DFT results

We ran r2SCAN+D4 on SrHOI (space group P6_3mc, #186) and found that its E_form is -2.1 eV per atom.
We ran DFT-HSE06 on PtMn3B2 (space group Fmm2, #42) and found that its E_form is -0.1 eV per atom.
When Ti3Ir2CuGaAl2 (space group Amm2, #38) is calculated with r2SCAN+D3(BJ)-ATM, the E_form is -0.8 eV per atom.
When RuNi2Al3 (space group P4/mmm, #123) is calculated with DFT-r2SCAN, the E_form is -0.7 eV per atom.
We ran rVV10 on SrBi2S4 (space group R-3m, #166) and found that its E_form is -1.0 eV per atom.
When LaZrCo2Sn2 (space group P-3m1, #164) is calculated with MACE-MPA-0 (machine-learned potential), the E_form is -0.5 eV per atom.
When Sr2BN2Br (space group R-3m, #166) is calculated with DFT-r2SCAN, the E_form is -1.7 eV per atom.
When ZrTiGe2O8 (space group C222) is calculated with r2SCAN+D3(BJ)-ATM, the E_form is -2.6 eV per atom.
When Sr2CaSbCl3 (space group P4/mmm, #123) is calculated with DFT-r2SCAN, the E_form is -2.2 eV per atom.
We ran DFT-HSE06 on MgY2Cu (space group P4mm, #99) (remark: doubtful: it includes the strain energy of another functional's geometry) and found that its E_form is -0.1 eV per atom.
We ran DFT-HSE06 on ordered YTe0.5S0.5 (space group R-3m, #166) and found that its E_form is -1.9 eV per atom.
When LuSbSe (space group I4/mmm, #139) is calculated with r2SCAN-L, the E_form is -1.3 eV per atom.
We ran DFT-HSE06 on Ta4VCN4 (space group P3m1, #156) (remark: doubtful: it includes the strain energy of another functional's geometry) and found that its E_form is -1.1 eV per atom.
When AgCuIn2Bi2 (space group F222, #22) is calculated with MS0, the E_form is 0.1 eV per atom.
We ran DFT (LDA) on ZrPtPdMg (space group F-43m) and found that its E_form is -0.9 eV per atom.
We ran MACE-MPA-0 (machine-learned potential) on Fe4Al3Ge (space group Im-3m) and found that its E_form is -0.3 eV per atom.
We ran rVV10 on ordered GaSe0.5S0.5 (space group P2/m, #10) and found that its E_form is -0.6 eV per atom.
We ran DFT (LDA) on ZrCoNiSi2 (space group I-4m2, #119) (remark: doubtful: it includes the strain energy of another functional's geometry) and found that its E_form is -0.8 eV per atom.
We ran optB86b-vdW on SrLaAg2Ge2 (space group P-3m1, #164) and found that its E_form is -0.6 eV per atom.
When NbWHfC3 (space group P3m1, #156) is calculated with DFT-HSE06, the E_form is 0.0 eV per atom.
When Hf3TiTa4Ge4 (space group I4mm) is calculated with AM05 (remark: doubtful: it includes the strain energy of another functional's geometry), the E_form is -0.6 eV per atom.
We ran DFT-HSE06 on Nb3CoAl3Ga2 (space group P-62m, #189) and found that its E_form is -0.4 eV per atom.
When gadolinium vanadate (GdVO4) (space group P4/nbm, #125) is calculated with DFT-r2SCAN, the E_form is -3.2 eV per atom.
We ran DFT-PBEsol on Cs2Rb2TeHI (space group Imm2, #44) and found that its E_form is -1.0 eV per atom.